| compound | case | theory | remark | integrated IR absorption intensity per cell, summed over both in-plane polarisations [km/mol] |
|---|---|---|---|---|
| amorphous SiO2 surface with 4.1 OH groups per nm² | band of the antisymmetric C-H stretch of CH3 bonded to Si (4 modes per cell) at the reacting site after the step O-H* + SiMe3(OEt) → O-SiMe2(OEt)* + CH4, supercell cross-section 1.5 nm² | DFT-PBEsol | not checked against measurements; one small patch, and a learned potential made the glass; the product may have lower forms; rough, from few k-points | 1900 |